DFT results

We ran PBE on the (001) surface of CuCo4 in Immm (18.2 Å slab) and found that its density of states within about 0.2 eV of the Fermi energy is 0.992 states/eV per atom, its degree of spin polarisation around E_F is -69.91 % and its maximum spin magnetic moment on a single atom is 1.812 μ_B.
We ran PBE on B2 PdAl in Pm-3m and found that its density of states within about 0.2 eV of the Fermi energy is 0.321 states/eV per atom and its Fermi-surface average of v_F is 10.44 10⁵ m/s.
We ran LDA on the (11-20) surface of MoP in P-6m2 (6.4 Å film) and found that its density of states within about 0.2 eV of the Fermi energy is 0.739 states/eV per atom.
We ran LDA on a sheet of FeSe in P4/nmm (3 layers) (remark: doubtful) and found that its density of states within about 0.2 eV of the Fermi energy is 0.737 states/eV per atom.
We ran rev-vdW-DF2 on a sheet of MoReS4 in Pmma (3 layers) and found that its density of states within about 0.2 eV of the Fermi energy is 0.495 states/eV per atom.
We ran PBEsol on MnW in Cmmm and found that its density of states within about 0.2 eV of the Fermi energy is 0.877 states/eV per atom, its Fermi-surface average of v_F is 4.474 10⁵ m/s, its degree of spin polarisation around E_F is 38.40 % and its maximum spin magnetic moment on a single atom is 1.442 μ_B.
We ran PBEsol on the (10-10) surface of Al6CuPt2 in P-3m1 (14.3 Å slab) and found that its density of states within about 0.2 eV of the Fermi energy is 0.408 states/eV per atom.
We ran r2SCAN+D3(BJ) on Sc2Ta2GaAs in F222 (remark: doubtful) and found that its density of states within about 0.2 eV of the Fermi energy is 0.300 states/eV per atom.
When the (110) surface of Re2MoTi in Fm-3m (4.4 Å slab) is calculated with PBE (remark: doubtful), the density of states within about 0.2 eV of the Fermi energy is 0.982 states/eV per atom.
When the (10-10) surface of PdFe in P6_3/mmc (9.3 Å slab) is calculated with LDA, the density of states within about 0.2 eV of the Fermi energy is 0.873 states/eV per atom, the degree of spin polarisation around E_F is -63.89 % and the maximum spin magnetic moment on a single atom is 2.951 μ_B.
We ran PBEsol on the (100) surface of VTiO4 in Cmmm (12.9 Å slab) and found that its density of states within about 0.2 eV of the Fermi energy is 0.294 states/eV per atom, its degree of spin polarisation around E_F is 95.57 % and its maximum spin magnetic moment on a single atom is 0.942 μ_B.
We ran r²SCAN on the (110) surface of Cu in Fm-3m (6.3 Å film) (remark: doubtful) and found that its density of states within about 0.2 eV of the Fermi energy is 0.328 states/eV per atom.
When the (110) surface of rock-salt YSb (10.8 Å slab) is calculated with rev-vdW-DF2, the density of states within about 0.2 eV of the Fermi energy is 0.340 states/eV per atom.
We ran r²SCAN on the (11-20) surface of CuIr in R-3m (8.0 Å slab) and found that its density of states within about 0.2 eV of the Fermi energy is 1.144 states/eV per atom.
When the (110) surface of AlMoTi2 in Fm-3m (6.7 Å slab) is calculated with PBEsol, the density of states within about 0.2 eV of the Fermi energy is 1.122 states/eV per atom.
When a two-dimensional crystal of Ti2Te2P in R-3m (3 ML) is calculated with r2SCAN+rVV10, the density of states within about 0.2 eV of the Fermi energy is 0.399 states/eV per atom.
We ran PBE on the (11-20) surface of EuAl2Si2 in P-3m1 (4.2 Å film) (remark: doubtful) and found that its density of states within about 0.2 eV of the Fermi energy is 0.599 states/eV per atom and its degree of spin polarisation around E_F is 80.68 %.
When the (001) surface of ordered NiGe0.5Si0.5 in P2_1 (4.6 Å slab) is calculated with PBE, the density of states within about 0.2 eV of the Fermi energy is 0.416 states/eV per atom.
We ran RPBE on the (0001) surface of HfCu2P2 in P-3m1 (12.1 Å slab) and found that its density of states within about 0.2 eV of the Fermi energy is 0.163 states/eV per atom.
We ran r²SCAN on the (101) surface of Ga4Ti2Y in I4/mmm (12.5 Å slab) and found that its density of states within about 0.2 eV of the Fermi energy is 0.697 states/eV per atom.
When TiWO4 in I-4m2 is calculated with PBEsol, the density of states within about 0.2 eV of the Fermi energy is 0.290 states/eV per atom.
When MoN in P6_3/mmc is calculated with r2SCAN+D3(BJ)-ATM, the density of states within about 0.2 eV of the Fermi energy is 0.359 states/eV per atom.
When a (100) film of NbWO4 (about 11 Å thick ({110} on the underlying tetragonal axes)) is calculated with PBE, the density of states within about 0.2 eV of the Fermi energy is 0.483 states/eV per atom.
We ran PBE+D3(BJ) on CuClBr in Cm and found that its density of states within about 0.2 eV of the Fermi energy is 0.732 states/eV per atom and its Fermi-surface average of v_F is 3.076 10⁵ m/s.